Calculations on a (110)-oriented tetragonal CuHf3 surface (P4/mmm) (4.4 Å film) with rVV10 yield a work function of 4.12 eV.
Calculations on a (311)-oriented CaF2-type Al2Pt surface (10.7 Å film) with PBEsol yield a work function of 4.42 eV.
Calculations on a (11-20)-oriented trigonal Al6AgNiPt2 surface (P3m1) (4.2 Å film) with SOGGA yield a work function of 4.61 eV.
Calculations on a (100)-oriented tetragonal CoZrSi surface (P4/nmm) (13.0 Å film) with PBEsol yield a work function of 3.98 eV.